Relaxed structures from a DFT study of these cases:
- a Si vacancy with added H near the interface of HfO2 on Si(001)
- a Si vacancy near the interface of HfO2 on Si(001)

They can include metastable forms and reference structures, such as a clean host or a free molecule. Learned potentials proposed many of the starting structures, and made any amorphous part.

A periodic cell (H5Hf39O90Si103, charge -1), relaxed in r2SCAN:
237
Lattice="10.8885 0 0 0 10.8885 0 -0.3885 -0.5417 31.6355" pbc="T T T"
O 1.351 9.357 0.144
O 1.222 4.166 0.248
Si 7.65 8.378 0.377
Si 0.171 10.474 0.402
Si 5.374 10.711 0.425
Si 2.413 3.067 0.547
Si -0.007 5.186 0.645
Si 7.46 3.176 0.731
Si 5.841 4.969 0.721
Si 2.406 8.222 0.686
Si 1.243 1.312 1.683
Si 9.338 9.472 1.697
Si 6.553 1.334 1.842
Si 9.323 4.021 1.925
Si 3.992 4.097 1.929
Si 6.71 6.792 1.892
Si 3.945 9.501 1.879
Si 1.152 6.747 1.964
Si 8.03 -0.017 3.116
Si 2.571 0.017 3.183
Si 10.744 2.605 3.157
Si 5.302 8.126 3.232
Si 10.647 8.151 3.21
Si 5.242 2.655 3.294
Si 2.605 5.443 3.271
Si 8.073 5.472 3.297
Si 1.217 4.017 4.542
Si 1.179 9.523 4.532
Si 6.684 9.519 4.538
Si 3.897 1.313 4.643
Si 9.373 1.304 4.552
Si 6.658 4.063 4.587
Si 3.934 6.803 4.629
Si 9.404 6.802 4.667
Si 5.312 -0.045 5.945
Si 10.721 -0.032 5.936
Si 8.043 2.697 5.932
Si 10.79 5.403 5.946
Si 2.546 8.168 5.936
Si 2.55 2.697 5.972
Si 5.293 5.416 5.964
Si 8.009 8.174 5.955
Si 1.182 1.333 7.309
Si 6.665 1.343 7.305
Si 3.927 4.06 7.337
Si 9.424 4.053 7.305
Si 1.236 6.774 7.334
Si 6.658 6.8 7.301
Si 3.931 9.492 7.308
Si 9.375 9.51 7.328
Si 2.562 -0.021 8.642
Si 8.054 5.445 8.618
Si 8.02 -0.011 8.688
Si -0.106 2.715 8.711
Si 5.302 2.697 8.685
Si 2.587 5.42 8.73
Si 5.275 8.113 8.684
Si 10.741 8.14 8.679
Si 3.892 1.329 10.024
Si 9.393 1.363 10.039
Si 6.706 4.111 9.979
Si 9.396 6.764 10.041
Si 1.231 9.502 10.029
Si 6.624 9.503 10.021
Si 1.288 4.029 10.14
Si 3.969 6.742 10.112
Si -0.097 0.028 11.379
Si 5.25 -0.016 11.374
Si 8.002 2.736 11.358
Si -0.138 5.401 11.428
Si 2.585 8.145 11.409
Si 7.98 8.129 11.356
Si 5.358 5.346 11.463
Si 2.761 2.733 11.556
Si 6.31 1.677 12.606
Si 9.305 9.585 12.604
Si 1.256 1.376 12.809
Si 9.339 4.087 12.801
Si 1.302 6.713 12.759
Si 6.662 6.781 12.793
Si 3.883 9.534 12.808
Si 4.515 3.769 13.063
Si 7.806 0.212 13.758
Si 10.666 8.153 13.939
Si 2.832 5.275 14.108
Si 5.221 8.113 14.134
Si 2.565 0.032 14.244
Si -0.117 2.77 14.161
Si 7.926 5.369 14.22
Si 6.64 9.668 15.15
Si 9.151 1.413 15.24
Si 6.186 4.045 15.27
Si 9.442 6.769 15.384
Si 1.073 9.478 15.368
Si 1.359 4.091 15.542
Si 3.987 1.365 15.559
Si 3.899 6.771 15.644
Si 8.119 8.401 16.369
Si 10.285 -0.194 16.476
Si 7.417 2.405 16.509
Si 1.943 7.696 16.61
Si 0.347 5.905 16.67
Si 5.47 0.033 16.757
Si 2.962 2.943 16.922
Si 5.125 5.248 17.077
O 9.167 9.558 17.169
O 6.559 1.198 17.326
O 7.035 7.753 17.358
H 8.006 3.176 17.661
O 4.023 4.071 17.657
O 10.587 0.508 17.962
H 2.128 8.115 18.023
O 5.054 9.902 18.056
O 0.005 5.47 18.21
O 2.466 2.373 18.433
O 5.751 5.857 18.509
H 6.372 2.706 18.955
Hf 5.941 8.032 18.982
Hf 9.221 10.274 19.214
Hf 0.964 1.421 19.412
O 7.643 9.117 19.458
O 1.645 10.327 19.528
O 3.842 7.877 19.577
O 5.953 3.231 19.652
Hf 3.635 9.992 19.683
O 8.063 0.937 19.835
O 10.562 2.882 19.777
O 8.598 6.253 19.828
Hf 10.106 4.903 19.904
O 4.468 1.02 20.025
Hf 3.868 3.15 20.112
O 10.09 8.789 20.222
Hf 6.82 5.108 20.374
O 2.432 4.531 20.467
O 8.443 3.835 20.553
O 10.446 0.419 20.748
O 6.516 7.182 20.743
O 5.359 9.568 20.719
Hf 6.329 0.517 20.855
O 2.084 1.956 21.044
O 4.789 5.021 20.971
Hf 3.267 6.57 21.079
Hf 8.403 7.897 21.148
Hf 9.142 2.071 21.303
Hf 0.805 9.596 21.446
O 0.309 5.284 21.516
O 1.469 7.654 21.555
O 2.885 10.09 21.63
O 7.51 9.942 21.915
O 7.226 1.916 22.083
O 4.088 2.851 22.177
Hf 1.601 3.788 22.254
O 4.354 7.542 22.347
O 6.857 4.995 22.434
O 9.091 6.348 22.401
O 10.6 2.816 22.541
O 5.24 0.385 22.706
Hf 3.223 0.885 22.7
O 10.06 8.719 22.749
Hf 5.608 8.978 22.808
O 2.991 5.37 22.898
Hf 0.116 6.762 22.98
Hf 5.004 4.509 23.168
O 0.955 -0.318 23.284
O 7.38 7.973 23.251
O 9.119 0.782 23.402
O 1.996 2.228 23.631
Hf 8.559 9.754 23.745
Hf 6.773 1.481 24.044
O 0.821 5.029 24.03
Hf 7.797 6.001 24.002
Hf 0.157 1.453 24.058
O 6.056 3.264 24.309
O 1.601 7.711 24.323
O 3.258 -0.244 24.473
O 5.695 5.989 24.502
O 6.652 10.348 24.518
O 9.905 6.657 24.821
O 4.9 8.576 24.757
Hf 2.594 5.962 24.913
O 3.655 4.207 25.076
O 8.518 4.424 25.19
Hf 1.63 9.571 25.246
O 5.083 1.382 25.549
O 0.216 2.842 25.51
Hf 10.486 4.787 25.746
O 8.883 9.613 25.697
O 0.695 0.395 25.784
O 7.963 1.513 25.754
O 7.62 7.05 25.829
Hf 4.77 10.303 25.869
Hf 5.642 7.243 26.108
Hf 4.316 2.981 26.444
O 1.384 5.632 26.512
O 3.624 6.806 26.467
Hf 9.392 7.754 26.568
O 0.335 8.682 26.721
Hf 7.755 3.282 26.817
O 3.043 9.484 26.764
O 5.896 4.174 26.875
O 6.191 9.187 27.037
Hf 7.977 -0.134 27.289
Hf 0.438 1.815 27.345
O 9.739 3.369 27.329
O 2.451 2.692 27.357
O 9.866 5.975 27.491
O 4.472 0.34 27.91
O 9.787 0.483 27.858
O 7.072 1.7 28.006
Hf 2.288 6.647 28.091
O 6.083 6.723 28.111
O 8.869 8.886 28.202
O 1.407 0.21 28.53
O 7.795 4.321 28.72
O 3.63 5.274 28.674
Hf -0.094 9.713 28.689
O 4.701 2.946 28.758
Hf 3.105 9.918 28.775
Hf 5.819 4.875 28.875
Hf 10.035 4.607 29.012
O 1.627 8.45 28.976
O 0.473 2.959 29.092
O 6.918 -0.444 29.162
Hf 2.443 3.614 29.177
O 1.151 5.357 29.156
O 4.376 8.461 29.243
Hf 6.359 8.476 29.183
Hf 5.612 1.162 29.274
O 7.495 7.355 30.479
O 10.209 10.225 30.514
O 4.443 -0.023 30.643
O 2.764 2.409 30.732
O 5.362 4.857 30.791
H 7.265 2.295 30.88
O 9.767 5.101 30.908
H 2.664 7.002 31.161
O 6.099 9.019 31.555

A periodic cell (H5Hf39O90Si103, charge +3), relaxed in HSE06:
237
Lattice="10.8885 0 0 0 10.8885 0 -0.3885 -0.5417 31.6355" pbc="T T T"
O 1.366 9.374 0.178
O 1.255 4.161 0.254
Si 7.667 8.367 0.415
Si 0.192 10.491 0.458
Si 5.381 10.691 0.462
Si 2.437 3.058 0.569
Si 0.029 5.173 0.678
Si 2.411 8.227 0.709
Si 7.475 3.176 0.753
Si 5.855 4.96 0.767
Si 1.273 1.315 1.719
Si 9.358 9.468 1.717
Si 6.578 1.325 1.849
Si 9.352 4.005 1.933
Si 6.731 6.784 1.919
Si 3.958 9.486 1.906
Si 4.009 4.087 1.954
Si 1.176 6.741 1.985
Si 8.056 -0.022 3.122
Si 2.6 0.015 3.198
Si 10.769 2.6 3.17
Si 5.326 8.12 3.246
Si 10.667 8.144 3.216
Si 5.274 2.648 3.296
Si 2.631 5.443 3.283
Si 8.106 5.462 3.294
Si 1.243 4.012 4.537
Si 1.205 9.514 4.527
Si 6.715 9.512 4.532
Si 3.938 1.307 4.636
Si 9.405 1.294 4.553
Si 6.694 4.06 4.579
Si 3.96 6.8 4.633
Si 9.43 6.788 4.66
Si 5.351 -0.048 5.924
Si 10.758 -0.041 5.926
Si 2.597 2.697 5.942
Si 8.074 2.688 5.915
Si 5.333 5.421 5.948
Si 10.814 5.393 5.928
Si 2.572 8.168 5.927
Si 8.04 8.162 5.935
Si 1.254 1.32 7.269
Si 6.702 1.332 7.279
Si 9.457 4.036 7.28
Si 3.971 4.057 7.298
Si 1.256 6.765 7.299
Si 6.688 6.807 7.289
Si 3.969 9.501 7.276
Si 9.404 9.493 7.296
Si 2.626 -0.019 8.627
Si 8.052 -0.03 8.646
Si -0.037 2.692 8.64
Si 5.337 2.688 8.641
Si 8.076 5.426 8.58
Si 10.773 8.133 8.637
Si 2.626 5.417 8.665
Si 5.312 8.154 8.653
Si 9.493 1.309 9.936
Si 6.731 4.077 9.937
Si 3.96 1.341 10.017
Si 3.971 6.786 10.02
Si 9.413 6.756 9.972
Si 1.28 9.492 9.97
Si 6.639 9.546 10.021
Si 1.335 4.018 10.057
Si 8.174 2.731 11.2
Si -0.04 -0.022 11.327
Si -0.068 5.408 11.306
Si 5.348 5.392 11.321
Si 7.994 8.111 11.278
Si 5.299 0.051 11.43
Si 2.619 8.168 11.37
Si 2.714 2.672 11.505
Si 9.419 9.451 12.522
Si 6.778 1.524 12.588
Si 9.467 4.058 12.644
Si 1.287 6.734 12.675
Si 6.655 6.753 12.679
Si 1.256 1.318 12.818
Si 3.9 9.554 12.798
Si 4.188 4.032 12.869
Si 8.1 0.029 13.751
Si 7.864 5.173 13.933
Si 10.584 7.964 13.885
Si 5.273 8.12 14.042
Si -0.126 2.725 14.112
Si 6.201 3.28 14.128
Si 2.657 5.348 14.056
Si 2.456 -0.112 14.275
Si 6.714 9.62 15.07
Si 9.194 1.403 15.291
Si 9.282 6.601 15.332
Si 0.922 9.335 15.306
Si 1.28 4.072 15.486
Si 3.782 6.873 15.451
Si 7.189 2.417 16.15
Si 3.331 0.727 16.361
Si 8.06 8.307 16.4
Si 10.265 -0.276 16.54
Si 5.53 -0.041 16.648
Si 0.209 5.812 16.65
Si 1.806 7.612 16.61
Si 2.831 2.979 16.941
O 6.452 1.268 17.11
H 7.44 3.563 17.079
O 4.121 4.029 17.21
Si 4.681 5.531 17.163
O 9.109 9.492 17.183
O 7.01 7.631 17.396
O 2.663 0.082 17.771
O 5.241 9.822 17.93
O -0.193 0.285 18.05
H 2.055 8.026 18.012
O -0.13 5.384 18.181
O 2.4 2.705 18.521
O 5.429 5.942 18.486
H 6.284 2.789 18.952
Hf 5.917 8.032 19.031
Hf 9.154 10.244 19.243
Hf 1.089 1.365 19.45
Hf 3.695 10.086 19.354
O 3.774 7.942 19.529
O 7.64 9.015 19.483
O 5.882 3.351 19.622
O 7.991 0.887 19.85
O 10.627 2.791 19.789
Hf 10.077 4.816 19.929
O 8.542 6.153 19.943
O 4.473 1.078 19.972
Hf 3.866 3.199 20.314
O 9.986 8.758 20.329
O 1.975 10.422 20.317
O 8.448 3.725 20.589
O 2.451 4.635 20.56
Hf 6.84 5.041 20.565
O 5.305 9.607 20.569
O 10.419 0.371 20.672
O 6.442 7.126 20.782
Hf 6.256 0.507 20.907
O 2.125 2.067 21.108
O 4.797 5.051 21.107
Hf 3.242 6.667 21.124
Hf 8.277 7.875 21.227
Hf 9.154 1.973 21.356
O 0.246 5.326 21.535
Hf 0.572 9.548 21.533
O 1.446 7.714 21.623
O 7.442 9.903 21.928
O 7.211 1.832 22.188
O 4.151 2.837 22.298
Hf 1.545 3.904 22.312
O 4.21 7.778 22.357
O 10.605 2.825 22.536
O 9.074 6.424 22.493
O 5.035 0.251 22.643
O 6.894 4.936 22.552
Hf 3.084 0.98 22.842
Hf 5.576 9.046 22.922
O 1.218 -0.045 22.979
O 2.988 5.465 22.959
O 10.117 8.798 22.965
Hf 0.09 6.784 23.077
O 9.262 0.709 23.33
Hf 4.971 4.569 23.295
O 7.367 8.004 23.309
O 2.028 2.377 23.732
Hf 8.503 9.786 23.83
Hf 0.173 1.493 24.079
O 0.807 5.064 24.069
Hf 7.808 6.023 24.111
Hf 6.698 1.555 24.172
O 1.582 7.755 24.39
O 3.208 -0.245 24.538
O 5.996 3.329 24.463
O 5.701 6.072 24.526
O 6.605 10.409 24.49
O 4.902 8.618 24.835
O 9.898 6.664 24.902
Hf 2.58 6.014 25.002
O 3.664 4.29 25.124
O 8.526 4.443 25.26
Hf 1.65 9.514 25.447
O 0.207 2.842 25.539
O 5.029 1.393 25.584
O 0.649 0.346 25.705
O 7.968 1.552 25.727
Hf 10.491 4.797 25.829
O 8.825 9.608 25.762
O 7.616 7.061 25.902
Hf 4.73 10.325 25.975
Hf 5.646 7.28 26.203
Hf 4.349 3.047 26.489
O 3.621 6.854 26.525
O 1.384 5.674 26.577
Hf 9.378 7.755 26.665
O 0.317 8.684 26.812
Hf 7.776 3.305 26.899
O 5.93 4.224 26.938
O 3.049 9.491 26.871
O 6.185 9.213 27.079
Hf 7.992 -0.146 27.38
Hf 0.465 1.813 27.384
O 2.483 2.713 27.373
O 9.768 3.387 27.369
O 9.863 5.978 27.555
O 9.808 0.499 27.883
O 4.474 0.328 27.992
O 7.058 1.679 27.995
Hf 2.329 6.67 28.196
O 6.106 6.749 28.177
O 8.876 8.92 28.269
O 1.42 0.216 28.518
O 3.663 5.267 28.701
O 4.732 2.95 28.773
O 7.816 4.3 28.772
Hf -0.081 9.741 28.775
Hf 5.844 4.895 28.945
Hf 3.126 9.942 28.939
O 1.633 8.483 29.05
O 0.509 2.952 29.097
Hf 10.074 4.606 29.077
O 6.923 -0.433 29.22
Hf 2.475 3.61 29.217
O 1.185 5.353 29.203
Hf 5.633 1.178 29.332
O 4.346 8.418 29.25
Hf 6.343 8.488 29.277
O 7.497 7.347 30.514
O 10.237 10.284 30.575
O 4.426 -0.072 30.658
O 2.789 2.384 30.753
O 5.358 4.843 30.838
H 7.251 2.302 30.89
O 9.796 5.104 30.951
H 2.666 7.019 31.175
O 6.099 8.999 31.566

A periodic cell (H5Hf39O90Si103, charge +2, net moment 1 μB), relaxed in HSE06:
237
Lattice="10.8885 0 0 0 10.8885 0 -0.3885 -0.5417 31.6355" pbc="T T T"
O 1.389 9.373 0.182
O 1.267 4.161 0.257
Si 7.682 8.373 0.411
Si 0.209 10.485 0.452
Si 5.399 10.699 0.459
Si 2.448 3.056 0.568
Si 0.038 5.171 0.674
Si 2.433 8.225 0.713
Si 7.497 3.174 0.757
Si 5.875 4.957 0.761
Si 1.288 1.311 1.719
Si 9.376 9.466 1.72
Si 6.598 1.325 1.855
Si 9.369 4.005 1.942
Si 6.748 6.784 1.917
Si 3.98 9.487 1.908
Si 4.028 4.084 1.951
Si 1.192 6.738 1.983
Si 8.076 -0.024 3.129
Si 2.618 0.013 3.202
Si 10.788 2.598 3.177
Si 5.345 8.118 3.25
Si 10.687 8.141 3.221
Si 5.292 2.648 3.301
Si 2.649 5.439 3.284
Si 8.123 5.463 3.299
Si 1.266 4.009 4.545
Si 1.226 9.51 4.534
Si 6.736 9.508 4.54
Si 3.958 1.305 4.642
Si 9.426 1.29 4.563
Si 6.713 4.058 4.587
Si 3.98 6.796 4.639
Si 9.45 6.786 4.668
Si 5.371 -0.051 5.933
Si 10.781 -0.044 5.938
Si 8.094 2.685 5.925
Si -0.053 5.39 5.938
Si 2.593 8.164 5.937
Si 8.062 8.159 5.946
Si 2.62 2.694 5.953
Si 5.355 5.417 5.96
Si 1.279 1.316 7.281
Si 6.724 1.326 7.292
Si 9.48 4.031 7.292
Si 3.996 4.052 7.314
Si 1.278 6.761 7.313
Si 6.713 6.801 7.303
Si 3.992 9.496 7.289
Si 9.428 9.488 7.311
Si 2.65 -0.022 8.644
Si 8.104 5.42 8.599
Si 8.074 -0.037 8.661
Si -0.011 2.689 8.653
Si 5.363 2.682 8.66
Si 2.651 5.415 8.681
Si -0.093 8.128 8.657
Si 5.335 8.146 8.666
Si 9.519 1.304 9.947
Si 3.986 1.334 10.039
Si 6.757 4.073 9.957
Si 9.442 6.747 9.999
Si 3.994 6.783 10.041
Si 1.305 9.488 9.989
Si 6.663 9.533 10.037
Si 1.361 4.015 10.074
Si 8.207 2.726 11.216
Si -0.017 -0.026 11.345
Si -0.028 5.407 11.339
Si 5.373 5.387 11.342
Si 8.01 8.094 11.302
Si 5.32 0.03 11.448
Si 2.643 8.168 11.395
Si 2.741 2.674 11.524
Si 9.447 9.434 12.533
Si 6.806 1.505 12.587
Si 9.502 4.05 12.666
Si 1.339 6.723 12.717
Si 6.663 6.75 12.716
Si 1.286 1.314 12.834
Si 3.93 9.537 12.836
Si 4.212 4.034 12.897
Si 8.12 0.011 13.759
Si 7.888 5.156 13.945
Si 10.617 7.959 13.902
Si -0.073 2.731 14.139
Si 6.225 3.253 14.123
Si 2.739 5.388 14.128
Si 5.247 8.069 14.107
Si 2.484 -0.107 14.3
Si 6.714 9.601 15.06
Si 9.243 1.382 15.282
Si 9.303 6.593 15.341
Si 0.96 9.322 15.332
Si 1.34 4.091 15.514
Si 3.887 6.803 15.651
Si 7.237 2.387 16.152
Si 3.36 0.771 16.383
Si 8.063 8.301 16.395
H 6.356 4.928 16.483
Si 10.286 10.592 16.539
Si 1.86 7.613 16.633
Si 5.542 -0.063 16.653
Si 0.242 5.83 16.657
Si 2.907 3.046 16.995
O 6.522 1.21 17.106
Si 5.124 5.389 17.162
O 9.114 9.485 17.182
O 4.162 4.051 17.393
O 7.002 7.641 17.392
O 2.668 0.107 17.776
O 5.237 9.812 17.947
H 1.99 8.063 18.044
O -0.196 0.282 18.051
O -0.129 5.401 18.185
O 2.386 2.705 18.543
O 5.56 5.922 18.658
H 6.279 2.784 18.959
Hf 5.908 8.007 19.036
Hf 9.133 10.253 19.231
Hf 1.073 1.368 19.438
Hf 3.685 10.083 19.35
O 3.772 7.95 19.535
O 7.62 9.028 19.488
O 5.891 3.302 19.672
O 7.976 0.9 19.845
O 10.611 2.805 19.785
Hf 10.056 4.838 19.918
O 8.527 6.193 19.936
O 4.444 1.079 19.979
Hf 3.84 3.216 20.266
O 9.98 8.772 20.308
O 1.961 10.428 20.311
Hf 6.797 5.086 20.498
O 8.423 3.754 20.557
O 2.427 4.646 20.553
O 5.272 9.63 20.616
O 10.4 0.384 20.667
O 6.429 7.18 20.843
Hf 6.238 0.535 20.901
O 2.103 2.072 21.103
O 4.77 5.062 21.104
Hf 3.231 6.67 21.104
Hf 8.279 7.89 21.228
Hf 9.139 2.005 21.327
O 0.23 5.328 21.532
Hf 0.556 9.555 21.518
O 1.426 7.718 21.614
O 7.43 9.921 21.932
O 7.209 1.853 22.177
O 4.124 2.852 22.271
Hf 1.537 3.905 22.297
O 4.178 7.782 22.359
O 10.591 2.831 22.531
O 6.867 4.961 22.521
O 9.064 6.424 22.489
O 5.055 0.3 22.671
Hf 3.078 0.995 22.809
O 10.092 8.798 22.944
Hf 5.572 9.039 22.877
O 1.205 -0.045 22.973
O 2.973 5.467 22.95
Hf 0.078 6.786 23.064
O 9.251 0.711 23.329
Hf 4.962 4.571 23.261
O 7.36 8.012 23.318
O 2.022 2.372 23.722
Hf 8.487 9.795 23.824
Hf 0.162 1.49 24.058
Hf 6.664 1.549 24.138
O 0.797 5.066 24.061
Hf 7.784 6.021 24.084
O 5.985 3.329 24.441
O 1.569 7.757 24.384
O 3.199 -0.253 24.517
O 5.68 6.068 24.518
O 6.592 10.405 24.502
O 4.895 8.612 24.816
O 9.89 6.665 24.895
Hf 2.573 6.013 24.982
O 3.646 4.286 25.115
O 8.515 4.441 25.24
Hf 1.647 9.519 25.428
O 0.195 2.838 25.526
O 5.002 1.396 25.567
O 0.64 0.346 25.697
O 7.937 1.545 25.715
Hf 10.477 4.795 25.81
O 8.822 9.605 25.756
O 7.603 7.047 25.897
Hf 4.73 10.321 25.942
Hf 5.633 7.279 26.184
Hf 4.328 3.045 26.472
O 3.609 6.845 26.519
O 1.371 5.666 26.561
Hf 9.365 7.75 26.647
O 0.309 8.681 26.806
Hf 7.759 3.3 26.868
O 5.913 4.218 26.925
O 3.048 9.485 26.855
O 6.181 9.213 27.069
Hf 7.977 -0.143 27.359
Hf 0.45 1.809 27.366
O 2.465 2.71 27.365
O 9.749 3.378 27.353
O 9.853 5.973 27.545
O 9.797 0.491 27.872
O 4.468 0.328 27.976
O 7.053 1.684 27.989
Hf 2.3 6.653 28.173
O 6.091 6.747 28.17
O 8.861 8.912 28.26
O 1.412 0.208 28.505
O 3.642 5.266 28.704
O 4.716 2.95 28.765
O 7.803 4.302 28.756
Hf -0.088 9.733 28.753
Hf 5.83 4.891 28.928
Hf 3.125 9.933 28.912
O 1.637 8.471 29.035
O 0.488 2.943 29.087
Hf 10.046 4.595 29.061
O 6.921 -0.428 29.207
Hf 2.455 3.604 29.207
O 1.163 5.341 29.191
Hf 5.621 1.177 29.314
O 4.371 8.447 29.269
Hf 6.363 8.488 29.26
O 7.514 7.354 30.511
O 10.251 10.263 30.568
O 4.441 -0.053 30.666
O 2.785 2.381 30.745
O 5.375 4.836 30.832
H 7.282 2.299 30.899
O 9.796 5.086 30.946
H 2.686 7.018 31.179
O 6.121 9.009 31.569

A periodic cell (H5Hf39O90Si103, charge +2, net moment 1 μB), relaxed in HSE06:
237
Lattice="10.8885 0 0 0 10.8885 0 -0.3885 -0.5417 31.6355" pbc="T T T"
O 1.391 9.383 0.182
O 1.264 4.168 0.26
Si 7.68 8.381 0.414
Si 0.207 10.492 0.449
Si 5.398 10.704 0.459
Si 2.445 3.065 0.573
Si 0.034 5.179 0.673
Si 2.432 8.235 0.717
Si 7.495 3.183 0.759
Si 5.874 4.966 0.76
Si 1.283 1.32 1.721
Si 9.374 9.476 1.722
Si 6.594 1.335 1.857
Si 9.366 4.016 1.945
Si 6.745 6.793 1.918
Si 3.978 9.498 1.912
Si 4.026 4.096 1.953
Si 1.187 6.748 1.984
Si 8.074 -0.012 3.131
Si 2.615 0.025 3.204
Si 10.785 2.609 3.18
Si 10.685 8.153 3.224
Si 5.29 2.66 3.304
Si 2.646 5.452 3.286
Si 8.119 5.474 3.303
Si 5.343 8.129 3.253
Si 1.263 4.022 4.548
Si 1.222 9.523 4.539
Si 6.733 9.521 4.543
Si 3.954 1.318 4.645
Si 9.421 1.304 4.567
Si 6.709 4.071 4.592
Si 3.976 6.809 4.643
Si 9.446 6.799 4.671
Si 5.368 -0.037 5.937
Si 10.777 -0.03 5.943
Si 8.091 2.699 5.931
Si -0.056 5.404 5.941
Si 2.591 8.178 5.942
Si 2.616 2.708 5.958
Si 5.351 5.431 5.965
Si 8.059 8.173 5.95
Si 1.274 1.331 7.287
Si 6.719 1.341 7.297
Si 9.477 4.047 7.298
Si 3.991 4.067 7.319
Si 1.275 6.775 7.318
Si 6.709 6.818 7.308
Si 3.989 9.511 7.295
Si 9.423 9.503 7.316
Si 2.648 -0.005 8.65
Si 8.1 5.438 8.604
Si 8.07 -0.021 8.668
Si -0.016 2.705 8.661
Si 5.358 2.698 8.666
Si 2.647 5.429 8.687
Si -0.097 8.144 8.661
Si 5.333 8.164 8.674
Si 9.51 1.322 9.956
Si 3.982 1.352 10.049
Si 6.753 4.09 9.962
Si 3.992 6.797 10.047
Si 9.437 6.765 10.005
Si 1.301 9.505 9.992
Si 6.658 9.554 10.048
Si 1.357 4.031 10.084
Si 8.197 2.745 11.228
Si -0.02 -0.007 11.349
Si -0.035 5.423 11.345
Si 8.008 8.114 11.309
Si 5.372 5.404 11.351
Si 2.641 8.184 11.396
Si 5.318 0.056 11.463
Si 2.74 2.692 11.538
Si 9.443 9.456 12.539
Si 6.797 1.538 12.613
Si 9.492 4.071 12.676
Si 1.336 6.741 12.716
Si 6.66 6.769 12.724
Si 1.279 1.332 12.843
Si 3.924 9.554 12.838
Si 4.211 4.058 12.914
Si 8.117 0.034 13.762
Si 10.617 7.976 13.9
Si 7.881 5.182 13.964
Si -0.087 2.747 14.148
Si 2.73 5.407 14.132
Si 5.243 8.089 14.109
Si 6.226 3.293 14.169
Si 2.475 -0.096 14.302
Si 6.71 9.625 15.059
Si 9.216 1.408 15.296
Si 9.31 6.61 15.341
Si 0.948 9.341 15.332
Si 1.335 4.103 15.517
Si 3.876 6.826 15.643
Si 7.219 2.402 16.176
Si 3.349 0.764 16.389
Si 8.066 8.317 16.376
Si 10.273 -0.278 16.537
Si 1.847 7.634 16.637
Si 5.538 -0.049 16.66
Si 0.243 5.841 16.663
Si 2.892 3.038 16.997
O 6.478 1.247 17.128
H 7.491 3.524 17.126
Si 5.149 5.341 17.104
O 9.107 9.495 17.177
O 4.143 4.043 17.426
O 7.004 7.645 17.362
O 2.66 0.098 17.783
O 5.245 9.813 17.945
H 1.986 8.085 18.047
O -0.202 0.278 18.054
O -0.127 5.397 18.187
O 2.37 2.691 18.542
O 5.642 5.86 18.595
H 6.266 2.749 18.955
Hf 5.918 7.979 19.006
Hf 9.134 10.234 19.233
Hf 3.688 10.059 19.348
Hf 1.076 1.343 19.437
O 3.794 7.913 19.515
O 7.62 9.004 19.476
O 5.898 3.248 19.692
O 7.978 0.881 19.839
O 10.613 2.785 19.782
Hf 10.066 4.817 19.918
O 8.536 6.169 19.933
O 4.428 1.057 19.976
Hf 3.834 3.202 20.251
O 9.975 8.753 20.316
O 1.966 10.403 20.312
O 2.421 4.632 20.549
Hf 6.802 5.058 20.475
O 8.429 3.734 20.551
O 5.271 9.618 20.615
O 10.403 0.363 20.668
O 6.427 7.149 20.808
Hf 6.233 0.531 20.891
O 2.102 2.056 21.101
O 4.77 5.048 21.073
Hf 3.237 6.652 21.098
Hf 8.268 7.865 21.216
Hf 9.144 1.986 21.323
O 0.231 5.311 21.535
Hf 0.557 9.538 21.521
O 1.431 7.702 21.609
O 7.43 9.911 21.923
O 7.215 1.839 22.17
O 4.119 2.846 22.26
Hf 1.542 3.89 22.296
O 4.187 7.767 22.348
O 10.595 2.815 22.528
O 6.866 4.957 22.503
O 9.068 6.416 22.487
O 5.059 0.298 22.665
Hf 3.08 0.984 22.8
O 2.982 5.454 22.944
Hf 5.57 9.036 22.871
O 1.208 -0.06 22.973
O 10.106 8.787 22.958
Hf 0.083 6.772 23.062
Hf 4.968 4.558 23.247
O 9.251 0.697 23.329
O 7.354 7.996 23.299
O 2.025 2.357 23.721
Hf 8.489 9.778 23.813
Hf 0.164 1.476 24.057
Hf 6.67 1.537 24.131
O 0.805 5.052 24.059
Hf 7.784 6.006 24.076
O 5.995 3.319 24.423
O 1.577 7.743 24.38
O 3.205 -0.266 24.508
O 5.681 6.053 24.513
O 6.593 10.391 24.495
O 4.896 8.6 24.811
O 9.895 6.65 24.892
Hf 2.58 5.998 24.977
O 3.651 4.269 25.11
O 8.517 4.43 25.235
Hf 1.651 9.508 25.419
O 0.196 2.826 25.524
O 5.007 1.388 25.562
O 0.646 0.336 25.696
O 7.938 1.533 25.713
O 8.822 9.595 25.748
Hf 10.48 4.784 25.807
O 7.606 7.04 25.884
Hf 4.734 10.312 25.935
Hf 5.636 7.269 26.177
Hf 4.327 3.031 26.472
O 3.613 6.834 26.515
O 1.375 5.654 26.556
Hf 9.368 7.742 26.639
O 0.313 8.671 26.8
O 3.05 9.476 26.849
Hf 7.76 3.29 26.864
O 5.913 4.205 26.919
O 6.183 9.204 27.063
Hf 7.979 -0.152 27.352
Hf 0.451 1.8 27.364
O 2.465 2.7 27.365
O 9.75 3.37 27.35
O 9.855 5.964 27.54
O 9.8 0.481 27.867
O 4.469 0.321 27.97
O 7.057 1.676 27.987
Hf 2.3 6.645 28.166
O 6.095 6.738 28.165
O 8.864 8.903 28.254
O 1.413 0.2 28.505
O 3.642 5.259 28.701
O 4.716 2.943 28.766
O 7.803 4.295 28.751
Hf -0.087 9.724 28.75
Hf 5.83 4.883 28.924
Hf 3.127 9.925 28.906
O 1.639 8.463 29.03
O 0.488 2.936 29.086
Hf 10.046 4.589 29.058
O 6.923 -0.437 29.201
Hf 2.454 3.598 29.207
O 1.163 5.335 29.188
Hf 5.623 1.168 29.309
O 4.374 8.442 29.267
Hf 6.365 8.481 29.255
O 7.515 7.358 30.515
O 10.249 10.261 30.563
O 4.441 -0.053 30.663
O 2.782 2.386 30.751
O 5.379 4.84 30.829
H 7.283 2.307 30.903
O 9.795 5.088 30.942
H 2.687 7.024 31.185
O 6.119 9.014 31.572
